(100) face of β-ZrF$_4$, ligand transfer F* + SiCl2(CH3)2 → Cl* + SiFCl(CH3)2, which hands Cl to a top Zr atom (originally bonded to 6 F), surface area of 1.54 nm² per cell | r2SCAN+rVV10 | chlorine-zirconium distance in the transition-state geometry, for the bond that forms: 2.52 Å | silicon-fluorine distance in the transition-state geometry, for the bond that forms: 2.11 Å | r(Si-Cl) at the TS, bond broken: 2.52 Å | r(F-Zr) at the TS, bond broken: 2.03 Å | lower bound on the barrier's imaginary frequency along the reaction coordinate at the transition state: 193 1/cm
fluorinated ($\bar{1}$11)-oriented slab of monoclinic ZrO$_2$ with 18.0 × 10¹⁴ fluorine atoms per cm², ligand transfer F* + SiHCl(CH3)2 → Cl* + SiHF(CH3)2, which hands Cl to a top Zr atom (originally bonded to 5 F and 3 O), surface area of 1.33 nm² per cell | r2SCAN+rVV10 (remark: the starting site has a lower form; the surface is metastable, as it has a lower form) | chlorine-zirconium distance in the transition-state geometry, for the bond that forms: 2.67 Å | silicon-fluorine distance in the transition-state geometry, for the bond that forms: 2.04 Å | r(Si-Cl) at the TS, bond broken: 2.61 Å | r(F-Zr) at the TS, bond broken: 2.36 Å | lower bound on the barrier's imaginary frequency along the reaction coordinate at the transition state: 169 1/cm